DFT results

r²SCAN+rVV10 gives the etch step (*O)3SiF + HF(g) → (*O)2SiF2 + *OH (HF breaking the Si-O back bond) on a-SiO2 slab carrying 1.4 free OH per nm² of surface (Si site with initial bond lengths Si-F 1.58 Å and Si-O 1.62, 1.64, 1.66 Å, breaking the 1.66 Å bond, 1.45 nm² cell) (remark: one patch of a glass that a learned potential made; one site of one small amorphous model; the surface is metastable, as it has a lower form) a Δμz per cell (surface with adsorbed products − initial surface, z pointing out of the surface) of -0.15 e Å.